Calculated properties

Calculations on VW in Fd$\bar{3}$m with RPA on RPBE's orbitals, for r2SCAN's lowest face yield a γ$_{RPA}$ of 3.30 J/m2.

Calculations on AlB in R3m with RPA on RPBE's orbitals, for r2SCAN+rVV10's lowest face yield a γ$_{RPA}$ of 0.84 J/m2.

With RPA on RPBE's orbitals, for r2SCAN+rVV10's lowest face, we obtain for CrB-type YSi in Cmcm a γ$_{RPA}$ of 1.31 J/m2.

Calculations on RbScO$_{2}$ in P6$_{3}$/mmc with RPA on RPBE's orbitals, for r2SCAN+rVV10's lowest face yield a γ$_{RPA}$ of 0.82 J/m2.

Calculations on NiGa2 in Fm-3m with RPA on RPBE's orbitals, for r2SCAN's lowest face yield a γ$_{RPA}$ of 1.43 J/m2.

Calculations on HfAl$_{2}$Ge in I4/mmm with RPA on RPBE's orbitals, for r2SCAN's lowest face yield a γ$_{RPA}$ of 1.20 J/m2.

Calculations on TaFeOsAl in F$\bar{4}$3m with RPA on RPBE's orbitals, for r2SCAN's lowest face yield a γ$_{RPA}$ of 3.18 J/m2.

Calculations on chalcopyrite beryllium silicon nitride in I$\bar{4}$2d with RPA on RPBE's orbitals, for r2SCAN's lowest face yield a γ$_{RPA}$ of 2.81 J/m2.

Calculations on CePa$_{3}$C$_{4}$ in P4/mmm with RPA on RPBE's orbitals, for r2SCAN+rVV10's lowest face yield a γ$_{RPA}$ of 1.49 J/m2.

Calculations on HfRe in Pm$\bar{3}$m with RPA on RPBE's orbitals, for r2SCAN's lowest face yield a γ$_{RPA}$ of 2.95 J/m2.

Calculations on Ca2PdO3 in Immm with RPA on RPBE's orbitals, for r2SCAN's lowest face yield a γ$_{RPA}$ of 1.04 J/m2.

With RPA on RPBE's orbitals, for r2SCAN+rVV10's lowest face, we obtain for dizirconium carbide in R$\bar{3}$m a γ$_{RPA}$ of 1.77 J/m2.

With RPA on RPBE's orbitals, for r2SCAN's lowest face, we obtain for CoNiGaSnGe in P3m1 a γ$_{RPA}$ of 0.88 J/m2.

With RPA on RPBE's orbitals, for r2SCAN's lowest face, we obtain for Rh$_{2}$TlAl in P4/mmm a γ$_{RPA}$ of 1.36 J/m2.

Calculations on HfTaC$_{2}$ in R$\bar{3}$m with RPA on RPBE's orbitals, for r2SCAN's lowest face yield a γ$_{RPA}$ of 2.06 J/m2.

With RPA on RPBE's orbitals, for r2SCAN+rVV10's lowest face, we obtain for PtZnGe in F$\bar{4}$3m a γ$_{RPA}$ of 1.13 J/m2.